Calculated properties

formula; theory; speed of sound for longitudinal waves [km/s]; shear-wave speed [km/s]; θ_Debye [K]; experiment
L12 TiRh3; vdW-DF2; 5.79; 3.27; 433; Debye temperature 526 K (calorimetric)